With r2SCAN+rVV10, we obtain for matlockite-type BaBrF (P4/nmm) an E_form of -3.48 eV atom⁻¹.
With G0W0@r2SCAN, we obtain for SrGaAsO (#186) a computed G0W0 band gap of 2.54 eV.
Calculations on NiPd4 (#139) with r2SCAN yield a rigidity modulus of 67 GPa and an E of 180 GPa.
With r2SCAN, we obtain for Sr2RuNbO6 (#127) a crystal density of 6.13 g cm⁻³, an energy relative to competing phases of 33 meV/atom, a cohesive energy of 6.00 eV atom⁻¹ and a N(E_F) of 0.18 per eV per atom.